| Crystal | Case | Functional | Remark | Change in adsorption energy from the clean surface (positive if weaker) [eV] |
|---|---|---|---|---|
| CH3OH adsorbed on the Mo(110) surface precovered with 8.9 × 10^14 Cl atoms/cm² | slab area 1.12 × 10⁻¹⁴ cm² per cell | r²SCAN+rVV10//rev-vdW-DF2 | the same calculation in rev-vdW-DF2 missed its lab check on clean surfaces; it binds differently on the clean surface | 0.72 |